According to TASK, the Si vacancy near the interface of a SiO$_{2}$ layer on 4H-SiC(1-100) (in 4H-SiC, d = 3.7 Å from interface 1, site CN = 4 (C)) (remark: one site in one model; the defect moves or rebonds away from this site; the same calculation in HSE06 missed its lab check) has a U_eff = E(q+1) + E(q−1) − 2E(q) at q = +1 of 0.85 eV, a U_eff = E(q+1) + E(q−1) − 2E(q) at q = 0 of -0.96 eV and a U_eff = E(q+1) + E(q−1) − 2E(q) at q = -1 of 0.99 eV.
According to transition-state theory on rev-vdW-DF2 with r²SCAN+rVV10's prefactor, a single Ta adatom on bare Ge(100), with buckled dimers (p(2×2)) (remark: the same calculation in r2SCAN+rVV10 missed its lab check on barriers; it lies within the top layers, so is no ordinary adatom) has an adatom hop rate per path along the easy diffusion direction at 25 °C of 3.5e-28 s⁻¹, an adatom hop rate per path along the easy diffusion direction at 100 °C of 4.3e-20 s⁻¹, an adatom hop rate per path along the easy diffusion direction at 250 °C of 7e-11 s⁻¹ and an adatom hop rate per path along the easy diffusion direction at 400 °C of 9e-06 s⁻¹.
According to HISS, Pt at the Ga position in zinc-blende GaP (total spin moment of 0 μB in the -1 charge state and 1 μB in the -2 charge state) (remark: the spin is unsure; this method missed its lab check) has an ε(-/2-) − E$_{v}$ of 1.68 eV and an E$_{c}$ − ε(-/2-) of 0.86 eV.
According to ωB97M-V with measured sublimation enthalpies, the reaction CoCp2(g) + CH3CH2OH(g) → Co(s) + 2 CpH(g) + CH3CHO(g) (remark: this method missed its lab check) has a 298 K reaction enthalpy of -0.04 eV.